gaseous SiCl(OH)3 / PBE0-D3(BJ) / Si-Cl distance (centre to ligand): 2.059 Å / Si-O distance (centre to ligand): 1.620 Å / intrinsic atomic orbital charge on the central Si: 1.70 e / Bader charge on the central Si: 3.21 e